Computed values

HSE06 on r2SCAN geometries run on amorphous phase of In-Ga-Zn-O with 1:3:6 cation stoichiometry, Zn atom (bonded to 4 O; to 5 O without the defect; 3.28 Å from the defect) at an O vacancy with one H 2.3 Å away (charge -1; as H on metal; the missing O was bonded to 1 Ga and 3 Zn; the metals nearest to the vacant site are Ga at 1.5 Å, Zn at 1.7 Å, Zn at 1.7 Å, Zn at 2.6 Å and In at 3.4 Å) (remark: such values missed their lab check; a learned potential made the glass; metals trap two of the electrons, and in HSE06 such forms are almost never as stable as charge +1) finished: ⁶⁷Zn quadrupole coupling C_Q (eQV_zz/h) = 46.2 MHz
r2SCAN with semicore states run on amorphous ternary oxide containing indium and zinc in a mole ratio of 1 to 2, Zn atom (bonded to 4 O at 1.93 to 2.05 Å), quenched sample no. 4, free of defects (remark: such values missed their lab check; a learned potential made the glass) finished: ⁶⁷Zn quadrupole coupling C_Q (eQV_zz/h) = -21.9 MHz